Calculated properties

- film of Mg(0001) on BaZrO3(100): r2SCAN+rVV10 (remark: this method failed a lab check: work of separation) separation work 0.753 J m-2